Interstitial H (charge -1; 8.8 Å into the Si from the interface; nearest its centre are H at 0.0 Å, Si at 1.7 Å and Si at 2.4 Å) in a stack of SiO2 on Si(001) under 1.5% biaxial tension was studied in PBEsol on HSE06 geometries (remark: atoms' shifts narrowly missed their lab check; one small model of the interface), where its initial-state Si 2p binding-energy shift caused by the defect (one atom 1.7 Å from the defect's centre) equals -0.42 eV, its initial-state Si 2p binding-energy shift caused by the defect (mean over 2 atoms 2.4 Å from the defect's centre) equals -0.36 eV, its initial-state Si 2p binding-energy shift caused by the defect (mean over 2 atoms 2.6 Å from the defect's centre, the lower in value of 2 sorts there) equals -0.50 eV, its initial-state Si 2p binding-energy shift caused by the defect (one atom 2.6 Å from the defect's centre, the higher in value of 2 sorts there) equals -0.32 eV, its initial-state Si 2p binding-energy shift caused by the defect (one atom 2.7 Å from the defect's centre, the lower in value of 2 sorts there) equals -0.42 eV and its initial-state Si 2p binding-energy shift caused by the defect (one atom 2.7 Å from the defect's centre, the higher in value of 2 sorts there) equals -0.28 eV.